First-principles data

An Au substitutional next to the C interstitial (Au(Si)–C(i)) in c-Si (charge 0, spin 3/2, about Cs symmetry, nucleus: Si with 3 Si at 2.34 to 2.35 Å and 1 Au at 2.49 Å, 5.06 Å from the atom with the most spin, mean of 2 alike) was studied in r²SCAN on HSE06 geometries (remark: a state with opposed spins is lower; the ground state is unsure; the isotropic part lacks core polarization), where its isotropic HFCC of ²⁹Si equals -45.0 MHz and its anisotropic ²⁹Si hyperfine constant b (A∥ = a + 2b) equals -9.87 MHz.